amorphous In-Ga-Zn oxide (In:Ga:Zn = 1:3:6), Ga atom (bonded to 5 O; 3.46 Å from the defect) at an O vacancy (charge 0; the missing O was bonded to 4 Zn; nearest metals Zn at 1.6 Å, Zn at 1.8 Å, Zn at 1.9 Å, Zn at 2.6 Å and Ga at 3.5 Å)
functional: DFT-r2SCAN
remark: such values missed their lab check; a learned potential made the glass
quadrupole coupling C_Q of ⁷¹Ga: -7.3 MHz
field-gradient asymmetry η: 0.80

coherent, periodic (111) multilayer of perovskite-phase BaTiO3 and CaTiO3, 1 and 1 cation planes in turn, stress-free, space group R3, pseudocubic axes a ≤ b ≤ c
functional: PBEsol on r2SCAN+rVV10 geometries
remark: this method missed its lab check
optical permittivity along a: 5.89
optical permittivity along b: 5.89
optical permittivity along c: 5.89

GB diffusion of Al in the Σ5 (310)[001] symmetric tilt GB of fcc Rh
functional: DFT-PBEsol
remark: the same calculation in r2SCAN missed its lab check; may depend on the cell's width
migration barrier of the Al interstitial or interstitialcy (along [001]): 1.65 eV

non-crystalline In–Ga–Zn oxide with [In]:[Ga]:[Zn] = 2:1:3, O atom (of a hydroxyl; neighbours Zn at 2.05 Å (which has 4 O), In at 2.20 Å (6 O), In at 2.50 Å (6 O); H at 0.970 Å; 0.97 Å from the defect) at interstitial H (charge +1; as a hydroxyl; nearest metals Zn at 2.4 Å, In at 2.5 Å, Zn at 2.7 Å, In at 2.7 Å and Ga at 3.0 Å)
functional: DFT-r2SCAN
remark: such values missed their lab check; a learned potential made the glass; includes a lasting rearrangement of the glass
quadrupole coupling C_Q of ¹⁷O: -6.13 MHz
field-gradient asymmetry η: 0.19

GaN (gallium nitride), germanium–nitrogen defect pair (Ge_Ga–N_i), charge +1, C1 but nearly Cs symmetry, local vibrational mode: the 2nd highest of 4, an asymmetric Ge-N-Ga stretch
functional: RPBE at r2SCAN's lattice
harmonic wavenumber: 797 cm-1

Au on Ru's site in amorphous Ru70Ta30, mean over sites
functional: DFT-r2SCAN
remark: this method missed its lab check; a learned potential made the glass; only 2 sites gave a value; sites were chosen for an easy hop of the host's atom
activation energy of the vacancy hop relative to Ru's own (barrier difference less binding): -0.63 eV

bare (0001) β-Si3N4, C atom (bonded to 2 H, C and Ga; one of 2 alike) of intact adsorbed GaEt3, coverage 0.67 per nm²
functional: HSE06 ΔSCF on r2SCAN+rVV10 geometries
remark: its lab check passed, but had no case like this; the surface is metastable, as it has a lower form; partly dissociated, with a bond stretched by over 18%; at best metastable, as a reacted form is lower
core-level C 1s binding energy (from the vacuum level of the adsorbate-free surface, calibrated to one measured line): 289.87 eV

Ge–Si bond scission in Ge(SiH3)2(OH)-SiH3, a molecular model of SiGe, via acidic hydrolysis with H3O⁺ in water, 3 further explicit waters, etchant at 1 mol/L, direct path with no adduct
functional: ωB97M-V/SMD//B3LYP-D4
remark: this method missed its lab check; probably too high, as the hydronium must stay beside the bond
electronic energy of the reactant complex relative to the separated reactants: -44.5 kJ/mol
electronic energy of the transition state relative to the separated reactants (Ge-O forms, Ge-Si breaks and H transfer): 132.0 kJ/mol
electronic energy of the product complex relative to the separated reactants: -45.2 kJ/mol